First-principles data

## ordered InSe0.5S0.5, neutral V_Se in a sheet, 32-atom simulation cell
EV93 results
remark: doubtful
ionisation energy: 5.29 eV